First-principles data

* amorphous Sn54Hf26Si12W8 oxide: r2SCAN+rVV10 (remark: a learned potential made the glass) minimum thermal conductivity at 300 K (Cahill-Pohl model) 0.88 W m-1 K-1, glass-limit thermal conductivity from Cahill's formula for T ≫ Θ_D 0.97 W m-1 K-1, v_L 4.75 km s⁻¹, transverse acoustic velocity 2.47 km s⁻¹